Computed values

InAlSb2 (space group R3m, #160); GGA-PBEsol; minimum optical phonon frequency ω_min at the Γ point (imaginary modes negative) 28.54 cm⁻¹
Ga5P4As (space group R3m, #160); GGA-PBEsol; minimum optical phonon frequency ω_min at the Γ point (imaginary modes negative) 50.83 cm⁻¹